Simulation summary

When Ba2CuIn3Pt4 (space group P-4m2) is calculated with r²SCAN, the unscreened free-carrier plasma energy ħω_p is 4.20 eV, the minimum principal-axis bare plasma energy ħω_p,min is 2.89 eV, the lowest plasmon energy is 10.51 eV, the Q_LSP (−ε′/ε″) at 633 nm is 0.44, the fraction of incident sunlight absorbed by an opaque specimen is 39 % and the visible light transmission (VLT) through a 10 nm film is 37 %.
When Nb2RhAl3 (space group P63/mmc) is calculated with r²SCAN, the unscreened free-carrier plasma energy ħω_p is 3.30 eV, the minimum principal-axis bare plasma energy ħω_p,min is 2.93 eV, the lowest plasmon energy is 19.95 eV, the fraction of incident sunlight absorbed by an opaque specimen is 42 %, the visible light transmission (VLT) through a 10 nm film is 23 % and the width of the hyperbolic frequency range is 0.00 eV.